Simulation summary

Within r2SCAN meta-GGA, SbO(PO4) (space group C2/c) is found to have a net moment of 0.00 μB per atom. Cu3Au-type Pt3Sn was studied in r2SCAN+rVV10, where its net moment equals 0.00 μB per atom. Within r2SCAN+rVV10, Ge4Se3S (space group Pmn21) is found to have a net moment of 0.00 μB per atom. Ga4GeSb2Te (space group I-42m) was studied in HSE06 hybrid DFT, where its net moment equals 0.00 μB per atom. Co20Al3B6 (space group Fm-3m) was studied in r2SCAN meta-GGA, where its net moment equals 0.80 μB per atom. When it is measured, the saturation moment per atom is 0.41 μB (Cr23C6 type). Ba3AlO5 (space group I4/mcm) was studied in r2SCAN meta-GGA, where its net moment equals 0.11 μB per atom. Within HSE06 hybrid DFT, Sb2O(SO4)2 (space group P41212) is found to have a net moment of 0.00 μB per atom. ScMg2Au3 (space group P-3m1) was studied in r2SCAN meta-GGA, where its net moment equals 0.00 μB per atom. Ca2SF2 (space group P-3m1) was studied in r2SCAN meta-GGA, where its net moment equals 0.00 μB per atom. antimony(III) telluride (space group C2/m) was studied in r2SCAN+D4, where its net moment equals 0.00 μB per atom. Pd7Te (space group Fm-3m) was studied in r2SCAN+rVV10, where its net moment equals 0.00 μB per atom. Rb3V5O14 (space group P31m) was studied in r2SCAN+rVV10, where its net moment equals 0.00 μB per atom.